Calculated properties

cubic perovskite CoSrO3, (001) plane strained biaxially by +1%, remaining dimensions unchanged
functional: DFT-PBEsol
mean density of states in a window of roughly ±0.2 eV centred on E_F: 0.676 states/eV per atom
spin polarisation near the Fermi level: -74.46 %
largest on-site spin moment: 1.791 Bohr magnetons
elastic strain energy: 2.286 meV per atom
average in-plane stress (tensile positive): 3.663 GPa
experiment: CoSrO3 (cubic perovskite, Pm-3m): ordered moment = 2.5 μB (single crystal, for Co, high-pressure synthesis)

Ge2InSbTe5 (space group P3m1, No. 156)
functional: rev-vdW-DF2
mean density of states in a window of roughly ±0.2 eV centred on E_F: 0.266 states/eV per atom

SnSSe (space group R3m)
functional: DFT (LDA)
mean density of states in a window of roughly ±0.2 eV centred on E_F: 0.326 states/eV per atom
mean Fermi velocity ⟨v_F⟩: 6.494 10⁵ m/s

Zn3Ge2 (space group P4/mbm, No. 127), under 12 GPa pressure
functional: DFT-PBE
mean density of states in a window of roughly ±0.2 eV centred on E_F: 0.343 states/eV per atom

TiHfC2 (space group R-3m)
functional: DFT (LDA)
mean density of states in a window of roughly ±0.2 eV centred on E_F: 0.150 states/eV per atom
mean Fermi velocity ⟨v_F⟩: 5.665 10⁵ m/s

Zr2NbS6 (space group P-3m1, No. 164), under 3 GPa pressure
functional: r²SCAN+rVV10
mean density of states in a window of roughly ±0.2 eV centred on E_F: 0.303 states/eV per atom

Pt2Pd2GeNi (space group Pmmm, No. 47), same cell size and shape as Pt2Pd2GeSi
functional: DFT (LDA)
mean density of states in a window of roughly ±0.2 eV centred on E_F: 0.982 states/eV per atom
spin polarisation near the Fermi level: -53.45 %
largest on-site spin moment: 0.794 Bohr magnetons

TiWSi (space group P-62m)
functional: DFT-PBE
mean density of states in a window of roughly ±0.2 eV centred on E_F: 0.875 states/eV per atom

LiInSn (space group P63/mmc)
functional: revPBE+D3(BJ)
remark: doubtful
mean density of states in a window of roughly ±0.2 eV centred on E_F: 0.323 states/eV per atom

Ge2STe (space group P4/nmm), at 3 GPa
functional: DFT (LDA)
remark: doubtful
mean density of states in a window of roughly ±0.2 eV centred on E_F: 0.069 states/eV per atom

Pb2SiGe3 (space group P3m1, No. 156)
functional: DFT-r2SCAN
mean density of states in a window of roughly ±0.2 eV centred on E_F: 0.122 states/eV per atom

Cu2NiAl (space group F-43m), on the lattice of Cu2NiSn
functional: WC
mean density of states in a window of roughly ±0.2 eV centred on E_F: 0.451 states/eV per atom
mean Fermi velocity ⟨v_F⟩: 7.596 10⁵ m/s
largest on-site spin moment: 0.000 Bohr magnetons

AlMg (space group P2/m, No. 10), under uniaxial strain of +1% in the [001] direction, other dimensions fixed
functional: DFT-PBEsol
mean density of states in a window of roughly ±0.2 eV centred on E_F: 0.454 states/eV per atom
elastic strain energy: 0.412 meV per atom
σ_uniaxial (tensile > 0): 0.767 GPa

Zr3HfN4 (space group Pm-3m, No. 221), same cell size and shape as HfTi3N4
functional: DFT-r2SCAN
mean density of states in a window of roughly ±0.2 eV centred on E_F: 0.265 states/eV per atom
G_Hill: 234.2 GPa
polycrystalline Young's modulus (Hill): 610.0 GPa
elastic stiffness c11: 1155 GPa
elastic stiffness c12: 194.6 GPa
elastic stiffness c44: 138.3 GPa

CdCuAg (space group Imma, No. 74)
functional: PW91
mean density of states in a window of roughly ±0.2 eV centred on E_F: 0.344 states/eV per atom

CdCu (space group Pm-3m, No. 221)
functional: PBEsol+SOC
mean density of states in a window of roughly ±0.2 eV centred on E_F: 0.256 states/eV per atom
mean Fermi velocity ⟨v_F⟩: 13.87 10⁵ m/s